DFT results

Calculations on orthorhombic As2Nb3P2Ta (Pmm2, No. 25) with PET-MAD-S 1.6 (machine-learned potential) yield a formation energy per atom of -0.90 eV atom⁻¹.
With DFT-LDA, we obtain for orthorhombic O4RuTa (Cmmm, No. 65) a formation energy per atom of -2.28 eV atom⁻¹.
With PET-OMat-S (machine-learned potential), we obtain for rhombohedral Pb3Ru4Si (R3, No. 146) a formation energy per atom of 0.36 eV atom⁻¹.
With PET-OMat-S (machine-learned potential), we obtain for cubic Br6GeK2 (Fm-3m, No. 225) a formation energy per atom of -1.20 eV atom⁻¹.
Calculations on Ag2Ga (P-62m) with PET-OMat-S (machine-learned potential) yield a formation energy per atom of -0.05 eV atom⁻¹.
Calculations on CuSnO2 (P4mm) with rev-vdW-DF2 yield a formation energy per atom of -0.96 eV atom⁻¹.
With DFT (PBE), we obtain for tetragonal Fe2NiRu (P4/mmm, No. 123) (remark: not the ground state; doubtful) a formation energy per atom of 0.13 eV atom⁻¹.
With DFT (PBE), we obtain for orthorhombic B7CrHo3 (Cmcm, No. 63) a formation energy per atom of -0.62 eV atom⁻¹.
With DFT-LDA, we obtain for orthorhombic B6Cr2Y (Immm, No. 71) (remark: doubtful: it includes the strain energy of another functional's geometry) a formation energy per atom of -0.62 eV atom⁻¹.
Calculations on monoclinic CoPd3Si4 (Pm, No. 6) with PET-OMat-S (machine-learned potential) yield a formation energy per atom of -0.51 eV atom⁻¹.
In experiments on ZnS (sphalerite, F-43m), the formation enthalpy is -205.18 kJ/mol (298 K). Calculations on ZnS (P63/mmc) with r2SCAN meta-GGA (remark: doubtful: it includes the strain energy of another functional's geometry) yield a formation energy per atom of -0.64 eV atom⁻¹.
With DFT (PBE), we obtain for trigonal In3NP2 (P3m1, No. 156) a formation energy per atom of 0.02 eV atom⁻¹.
With DFT (PBE), we obtain for tetragonal Al4CuRh (P4/mmm, No. 123) (remark: doubtful: it includes the strain energy of another functional's geometry) a formation energy per atom of -0.34 eV atom⁻¹.
With DFT (PBE), we obtain for FeIr2NiC2 (P-62m) a formation energy per atom of 0.58 eV atom⁻¹.
With SevenNet-l3i5 (machine-learned potential), we obtain for tetragonal AuBaFTe (P4/nmm, No. 129) a formation energy per atom of -1.90 eV atom⁻¹.
With DFT (PBEsol), we obtain for ZnCdAsCl (P-6m2) a formation energy per atom of -0.23 eV atom⁻¹.